First-principles data

Cs2Ca2PAs (P4mm) was studied in B1WC, where its volume equals 35 Å³ per atom.
Within r2SCAN+D3(BJ), C10H8Cl2CuI2N2 (P-1) (+1.5% uniaxial strain along [100]) is found to have a magnetic moment of 0.0 μB per atom.
Within PET-OMAD-S (machine-learned potential), Ta5TiSi8 (Amm2) is found to have a shear modulus (Hill average) of 87.53 GPa, a Young's modulus (Hill average) of 223.8 GPa, a Poisson's ratio (Hill average) of 0.278, a longitudinal speed of sound in a polycrystal of 5.518 km/s, a transverse speed of sound in a polycrystal of 3.059 km/s and an elastic Debye temperature of 412.0 K.
TaCu8 (I4/mmm) was studied in SevenNet-0 (machine-learned potential), where its bulk modulus equals 132 GPa.